DFT results

PBE0-D3(BJ)/SMD//B3LYP-D4 predicts that the aqueous oxidation of the Si-Si bond of SiF3-SiH3 (a cluster model of silicon) by H2O2 with NH3 (3 further explicit waters, etchant at 1 mol/L, its parts already together, multistep oxidation) (remark: this method missed its lab check; the change with temperature is unreliable; a deeper minimum may come first, from which it would be higher) has a decadic logarithm of the Eyring–Polanyi rate per bond in s⁻¹ at 80 °C with the pre-formed etchant complex at 1 mol dm⁻³ of 6.0. r2SCAN + transition-state theory predicts that interstitial H in amorphous In-Si oxide (In:Si = 14:1) (152-atom sample no. 2) (remark: a learned potential made the glass; the activation energy is too high, to judge by measurements on In-Ga-Zn oxides) has an Ea from an Arrhenius fit of the defect diffusivity over 100–400 °C, charge state +1 of 1.12 eV and a log10 D0 (cm²/s), q = +1, 100–400 °C of -2.0. RPBE on r2SCAN geometries predicts that Mg migration by the vacancy mechanism in Ti3SiC2 (P63/mmc) (on Si's site, paired with a vacancy of Si) (remark: the same calculation in r2SCAN missed its lab check; diffusion in real samples may be far faster) has a diffusion activation energy at the equilibrium vacancy concentration, bulk Si reference of 3.09 eV. r2SCAN+rVV10 gives a free-standing (010) film of 6 cation layers cut from brookite (Pbca) TiO2 (indexed on a 9.2 × 5.4 × 5.1 Å cell, with 2 HF taken up on each face per 47 Å² cell) (remark: not checked against measurements; sensitive to the arrangement of H) a d_1,2 (cation layers numbered from the higher-E_vac surface) of 2.722 angstrom, a d_2,3 (cation layers numbered from the higher-E_vac surface) of 2.729 angstrom, a d_3,4 (cation layers numbered from the higher-E_vac surface) of 2.718 angstrom, a d_4,5 (cation layers numbered from the higher-E_vac surface) of 2.729 angstrom and a d_5,6 (cation layers numbered from the higher-E_vac surface) of 2.723 angstrom. r²SCAN gives a C dangling bond (backed by three Si, a C adatom over a second-layer C) with added OH near the interface of SiO2 on the polar faces of 4H-SiC (0.4 Å into the amorphous SiO2 from interface 1, the Si face, (0001), of 4H-SiC against SiO2) (remark: one site in one model; the site was built around H, so may be tight; a lower structure may be missing; the defect moves or rebonds away from this site; its depth differs with its charge; not checked against measurements) an Eb (positive if bound) relative to an isolated OH radical at fixed charge +1 of 2.46 eV and a binding energy (positive if bound) relative to a free OH radical (Fermi level at the VBM of 4H-SiC) of 2.94 eV. B3LYP-D4/C-PCM predicts that the third transition state in the aqueous cleavage of the Si-N bond of SiCl(OH)2-NHSiH3 (a cluster model of nitride with leftover Cl) by F⁻ with NH4⁺ (3 further explicit waters, etchant at 1 mol/L, its parts already together, associative path; at this point: H transfer) has a Si–N_LG distance (LG: leaving group) of 2.044 angstrom and an imaginary frequency magnitude of 594 cm^-1. optB88-vdW//rev-vdW-DF2 predicts that Co(PF₃) on Co/Si-terminated CoSi₂(110) (remark: the same calculation in rev-vdW-DF2 missed its lab check) has an E_form using solid Co and HF, PH₃ and H₂ gases as references of -3.84 eV. HSE gives Os on Ge's site in rutile GeO2 (P42/mnm) (charge 0, spin 1, about D2h symmetry, nucleus: Ge with 6 O at 1.86 to 1.93 Å, 2.93 Å from the atom with the most spin, mean of 2 alike) (remark: the isotropic part lacks core polarization) an isotropic hyperfine coupling A_iso of the ⁷³Ge nucleus of 4.22 MHz and a ⁷³Ge dipolar hyperfine constant T (A∥ = a_iso + 2T) of 0.08 MHz. r2SCAN+rVV10 predicts that the band of the twist of GeH2 bonded to Ge and Si (mixed with the wag of GeH2 bonded to Ge and Si; one mode per cell) at the reacting site after the step Ge2H6(g) → Ge2H5* + H* (at the two atoms of one dimer (bare Si and bare Si)) on otherwise H-covered Si(001)-2×1 (2.4 nm² cell) (remark: the product may have lower forms) has a harmonic frequency ω of 652 cm^-1 and a harmonic vibrational frequency upon H-to-D isotopic substitution of 468 cm^-1. PBEsol on r2SCAN geometries gives vacancy-assisted Ir migration in cubic RuTi (Pm3̄m) (on Ru's site, paired with a vacancy of Ru) (remark: not checked against measurements) an impurity–vacancy binding energy (positive if attractive) of 0.13 eV. r2SCAN with semicore states gives a Zn atom (bonded to 4 O at 1.93 to 1.99 Å) in amorphous In-Ga-Zn oxide (In:Ga:Zn = 5:1:6) (defect-free, quenched sample 7) (remark: such values missed their lab check; a learned potential made the glass) a ⁶⁷Zn NMR quadrupolar coupling parameter C_Q of -19.8 MHz. harmonic transition-state theory on optB88-vdW//rev-vdW-DF2 predicts that the reaction Ru(CH2CHCHCH2)(PhEt)* → Ru(CH2CHCHCH)(PhEt)* + H* on Ru(0001) precovered with 10.1 H per nm² (1.59 nm² cell, PhEt: ethylbenzene) (remark: the same calculation in rev-vdW-DF2 missed its lab check on clean surfaces' barriers; an adsorbate's ring lies on the surface, and has nearly left its metal; the search may have missed a lower arrangement of the layer; may be too fast, as any rise to the separated fragments isn't counted) has a log10 of the rate constant of the forward reaction in s⁻¹ at 200 °C of 5.6, a log10 of the rate constant of the forward reaction in s⁻¹ at 300 °C of 6.8 and a log10 of the rate constant of the forward reaction in s⁻¹ at 400 °C of 7.6. r2SCAN on HSE06 geometries predicts that the Cl–Nb complex (ClO–NbZr) in monoclinic ZrO₂ (P2₁/c) (charge 0, spin 1, on the O site with 3 Zr at a mean 2.09 Å, about C1 symmetry, nucleus: O with 2 Zr at 2.04 to 2.08 Å and 1 Nb at 2.16 Å, 2.16 Å from the atom with the most spin) (remark: in a test radical the isotropic part was over 25% off the all-electron value) has an isotropic hyperfine interaction with the oxygen-17 nucleus of -0.51 MHz and an anisotropic part b of the ¹⁷O hyperfine interaction (A∥ = a_iso + 2b) of -1.27 MHz. ωB97X-D3(BJ) gives the gas-phase ligand-exchange reaction WF₆ + In(CH₃)₃ → W(CH₃)F₅ + In(CH₃)₂F an internuclear separation of the reacting W–F bond in the first reactant of 1.84 angstrom, a BO_Mayer(W–F) of the reacting bond in reactant 1 of 1.09, a q_Hirshfeld(W) in the first reactant of 0.99 e, a length of the reacting In–C bond in the second reactant of 2.15 angstrom, a BO_Mayer(In–C) of the reacting bond in reactant 2 of 1.03 and a net atomic charge of In in the second reactant from Hirshfeld analysis of 0.60 e. r2SCAN ΔSCF on r2SCAN+rVV10 geometries predicts that an N atom (in C4H13N2Si; bonded to 2 C and Si; accepting an H bond from O) of the adsorbed product of the step O-H* + SiH(NMe2)3 → O-SiH(NMe2)2* + HNMe2 on hydroxyl-covered α-Al₂O₃(0001) bearing 5.1 bridging and 5.1 terminal OH per nm² (coverage 0.73 per nm²) (remark: not checked against measurements; the product may have lower forms) has a shift in nitrogen 1s binding energy from that of nitrogen bonded to 2 C and Si in tris(dimethylamino)silane vapour of 0.22 eV, an initial-state component of the N 1s chemical shift with respect to N with one Si and 2 C neighbours in tris(dimethylamino)silane vapour of 1.23 eV and a ΔEFS(N 1s) relative to N bonded to 2 C and Si in gaseous SiH(NMe2)3 of -1.01 eV. ωB97X-D3(BJ) gives the transition state of the gas-phase protolysis MoO2(acac)2 + HCl → MoO2(acac)Cl + Hacac (singlet path; Hacac: acetylacetone (enol), acac: acetylacetonate) an imaginary frequency magnitude of 42 cm^-1 and a Hirshfeld charge of the first reactant fragment of 0.06 e. r2SCAN+rVV10 with HSE06 band edges predicts that N in an interstitial position (Nᵢ) in galena (PbS) (with the pure elements as reservoirs) (remark: a lower state may be missing; not checked against measurements) has a formation energy for EF in the middle of the band gap of 2.60 eV and a thermodynamically stable charge state at EF = E_VBM + Eg/2 of -1 e. HSE06 on r2SCAN geometries gives an In atom (bonded to 5 O; to 6 O without the defect; 2.45 Å from the defect) at an O vacancy holding one H (charge -1; as H on metal; the missing O was bonded to 1 In, 1 Ga and 2 Zn; nearest metals Zn at 1.8 Å, Zn at 1.9 Å, Ga at 2.1 Å, In at 2.4 Å and In at 3.4 Å) in amorphous In-Ga-Zn oxide (In:Ga:Zn = 2:3:1) (remark: such values missed their lab check, which had only other elements; a learned potential made the glass; metals trap two of the electrons, and in HSE06 such forms are almost never as stable as charge +1) a ¹¹⁵In quadrupolar coupling constant C_Q of -363 MHz. r2SCAN+rVV10 gives a 2-atom Rh cluster on bare IrO2(110) (lowest form found, unreacted with the surface) (remark: this method missed its lab check; may include a change of the surface itself; the thin slab distorts) an energy gain per atom on clustering of isolated adatoms (positive if clustering is favourable) of 0.50 eV, a binding energy of one atom to the rest of the adsorbed cluster, relative to an isolated adatom (positive if bound) of 1.00 eV, a ΔE per atom relative to bulk metal of 1.33 eV and an average binding energy per atom of the supported cluster, free-atom reference (positive = bound) of 4.46 eV. HSE predicts that Ca on Hf's site next to interstitial H in monoclinic HfO2 (P21/c) (charge 0, spin 1/2, about C1 symmetry, nucleus: Hf with 7 O at 2.05 to 2.28 Å, 2.12 Å from the atom with the most spin) (remark: this charge is never the stable one; the isotropic part lacks core polarization) has an isotropic component of the ¹⁷⁷Hf hyperfine tensor of -16.3 MHz and an axial part (A∥ − A_iso)/2 of the ¹⁷⁷Hf hyperfine tensor of -0.64 MHz. r2SCAN+rVV10 gives β-Si₃N₄(101̄0) terminated with 4.5 NH₂ and 4.5 NH per nm², at an adsorbed HCl coverage of 4.5 per nm² (1.32 nm² cell) (remark: from a provisional projection) a mean ICOHP per H-N bond, added H with 1 N neighbors of -8.46 eV and a mean ICOBI per H–N bond, added H with 1 N neighbours of 0.80. optB88-vdW//rev-vdW-DF2 gives the cleavage of adsorbed SiH₂Cl₂ to adsorbed SiH₂Cl plus adsorbed Cl on Ru/Si-terminated CsCl-type RuSi(110) precovered to 16.5 Ru per nm² (0.97 nm² cell) (remark: the same calculation in rev-vdW-DF2 missed its lab check on clean surfaces' barriers; the surface itself rearranges; the program warned about an electronic state; an adsorbed state may be short-lived; a lower path, on which other bonds change too, may exist; the path may rise further; only an estimate, as no saddle converged) a reverse barrier height, Eb,rev, from products at infinite separation on the surface of 2.57 eV. HSE06 on r2SCAN geometries predicts that an O atom (bonded to 4 In; 2.70 Å from the defect) at an O vacancy (charge 0; the missing O was bonded to 4 In; nearest metals In at 1.8 Å, In at 2.1 Å, In at 2.2 Å, In at 2.8 Å and In at 3.5 Å) in amorphous mixed oxide of indium, gallium and zinc in the atomic proportions 4:1:1 (remark: such values missed their lab check; a learned potential made the glass; includes a lasting rearrangement of the glass) has a ¹⁷O quadrupole coupling C_Q (eQV_zz/h) of -2.03 MHz. RPBE ΔSCF on r2SCAN+rVV10 geometries predicts that a Sn atom (bonded to 4 N, and to Si and Ni of the surface) of intact adsorbed Sn(NMe2)4 on bare, unpassivated NiSi(010) (space group No. 62, Pnma setting, b shortest) (coverage 0.44 per nm²) (remark: its lab check passed, but had no case like this; the thin slab distorts; the surface is metastable, as it has a lower form; its calibration, in a metal, may not carry over; at best metastable, as a reacted form is lower) has a BE(Sn 3d5/2) relative to the Fermi edge with single-line experimental calibration of 485.14 eV.